First-principles data

Sn2CrTe2F2 in P-4m2, under biaxial strain of +1.5% in the (001) plane by DFT (r2SCAN) (remark: not the ground state) -> strain along the (001) plane normal -1.689 %
Au4Zn2Al in I4/mmm, under biaxial strain of +0.8% in the (001) plane by DFT (r2SCAN) -> strain along the (001) plane normal -1.363 %
Hf4PtPd in P4/mmm, under biaxial strain of -0.75% in the (001) plane by DFT (r2SCAN) -> strain along the (001) plane normal 1.091 %
Sc2HfZr3Zn6 in I4mm, under biaxial strain of +2% in the (001) plane by DFT (r2SCAN) -> strain along the (001) plane normal -2.616 %
La3Ni2S6 in I4/mmm, under biaxial strain of +1.2% in the (001) plane by DFT (r2SCAN) -> strain along the (001) plane normal -0.714 %
KV2S2O in P4/mmm, under biaxial strain of +0.8% in the (001) plane by DFT-PBEsol -> strain along the (001) plane normal -0.458 %
TiCu2Ga5 in I4/mmm, under biaxial strain of +0.5% in the (001) plane by DFT (r2SCAN) -> strain along the (001) plane normal -0.578 %
Pt5InGe in P4/mmm, under biaxial strain of -1.5% in the (001) plane by DFT (r2SCAN) -> strain along the (001) plane normal 1.796 %